First-principles data

Calculations on Ni3In7 (space group Im-3m, #229) with r2SCAN yield a shortest Ni–In bond length of 2.65 Å and a nearest-neighbour Ni–Ni distance of 2.65 Å.
With r2SCAN, we obtain for Ba2GaSi3 (space group Fmmm) a nearest-neighbour Si–Si distance of 2.37 Å, a shortest Ga–Si bond length of 2.43 Å, a shortest Ba–Si bond length of 3.48 Å and a shortest Ba–Ga bond length of 3.52 Å.
With r2SCAN, we obtain for RbMnTc2O8 (space group P-3, #147) a shortest Tc–O bond length of 1.72 Å, a shortest Mn–O bond length of 2.07 Å and a shortest Rb–O bond length of 3.08 Å.
With r²SCAN+rVV10, we obtain for C9H8N2 (space group Pc) a shortest H–N bond length of 1.05 Å, a shortest C–H bond length of 1.08 Å, a shortest C–N bond length of 1.32 Å and a nearest-neighbour C–C distance of 1.38 Å.
Calculations on Ti6ZnIn (space group Pm-3) with r2SCAN yield a nearest-neighbour Ti–Ti distance of 2.52 Å, a shortest Ti–Zn bond length of 2.87 Å and a shortest Ti–In bond length of 2.89 Å.
With r²SCAN+rVV10, we obtain for Cs2Mg2SbAs (space group P4mm) a shortest Mg–As bond length of 2.77 Å, a shortest Mg–Sb bond length of 2.88 Å, a shortest Cs–As bond length of 3.73 Å and a shortest Cs–Sb bond length of 3.75 Å.
With r2SCAN, we obtain for TbFeGe2 (space group P21/m) a shortest Fe–Ge bond length of 2.30 Å and a shortest Tb–Ge bond length of 3.06 Å.
Calculations on LaY3Sc4O12 (space group Pm, #6) with r2SCAN yield a shortest Sc–O bond length of 2.07 Å, a shortest Y–O bond length of 2.22 Å and a shortest La–O bond length of 2.35 Å.
With r2SCAN, we obtain for ZrRh6Al5 (space group Cmmm) a shortest Rh–Al bond length of 2.57 Å and a shortest Zr–Rh bond length of 2.68 Å.
Calculations on Ce2Rh3Sn5 (space group Cmc2_1, #36) with r2SCAN yield a shortest Rh–Sn bond length of 2.65 Å, a shortest Ce–Rh bond length of 2.75 Å and a shortest Ce–Sn bond length of 3.21 Å.
Calculations on TlZnSbCl6 (space group P312) with r²SCAN+rVV10 yield a shortest Zn–Cl bond length of 2.47 Å, a shortest Sb–Cl bond length of 2.66 Å and a shortest Tl–Cl bond length of 3.15 Å.
With r²SCAN+rVV10, we obtain for K3La3HfTe8 (space group R-3m, #166) a shortest Hf–Te bond length of 2.94 Å, a shortest La–Te bond length of 3.21 Å and a shortest K–Te bond length of 3.48 Å.